| compound | system | method | r_min(P–B), charge state q = -3 [Å] |
|---|---|---|---|
| hexagonal BN | P in an interstitial position | DD-RSH-CAM | 1.95 |